Computed values

| crystal | symmetry | case | functional | longest distance from S to its first shell of neighbours [Å] | strain normal to the (010) plane [%] |
|---|---|---|---|---|---|
| ordered W₀.₇₅Mo₀.₂₅S₁.₅Se₀.₅ | Imm2, no. 44 | biaxial ε_∥ = +1%, (010) plane | PBE+D3(BJ) | 2.419 | -0.334 |